Within PBEsol, the (001) surface of Zr3Al2O (P4132) (5.5 Å film) is found to have an IP of 3.5 eV.
the InGa3AlP5(010) surface (Cm) (t_film = 5.9 Å) was studied in MS-B86bl, where its IP equals 5.5 eV.
the LiCaCoH6(110) surface (F-43m) (t_film = 7.1 Å) was studied in TASK, where its IP equals 4.9 eV.
the zinc dioxide(001) surface (Pa-3) (t_film = 4.9 Å) was studied in HSE06, where its IP equals 6.3 eV.
I-site Br (2-fold site) in a sheet of scandium oxyiodide (25% Br doping) was studied in vdW-DF-cx (remark: doubtful), where its IP equals 5.9 eV.
Within PBEsol, the (100) surface of Cu2GeSSe2 (Cmc21) (5.8 Å film) is found to have an IP of 5.1 eV.
A (001)-oriented film of In2HfO5 (~11 Å thick, indexed on the ordered crystal's axes, outermost In replaced by Ga) was studied in vdW-DF, where its IP equals 7.0 eV.
Within LDA, the CsRb2MgBr5(100) surface (Immm) (t_film = 7.9 Å) is found to have an IP of 5.0 eV.
the CaSn2S3(110) surface (I4/mmm) (t_film = 11.4 Å) was studied in rev-vdW-DF2, where its IP equals 4.5 eV.
the PdSnS(001) surface (P2_13) (t_film = 9.2 Å) was studied in r2SCAN, where its IP equals 5.1 eV.
Within PBEsol, the dysprosium orthoaluminate perovskite(001) surface (t_film = 5.2 Å) is found to have an IP of 4.0 eV.
Within LDA, the CoAsO4(110) surface (Imma) (t_film = 8.0 Å) is found to have an IP of 6.3 eV.
Within sX-LDA, the Cd2ZnSeTe2(100) surface (Cmc2_1) (t_film = 19.8 Å) is found to have an IP of 6.0 eV.
Within vdW-DF2, the SnZnO2(010) surface (Pm) (t_film = 5.1 Å) is found to have an IP of 5.4 eV.
A nanosheet of CoSb2O3Br2 was studied in PBEsol (remark: not the ground state), where its IP equals 4.9 eV.
A nanosheet of ZrSnS4 (Pmn2_1) (N = 2 layers) was studied in r2SCAN+SOC, where its IP equals 6.9 eV.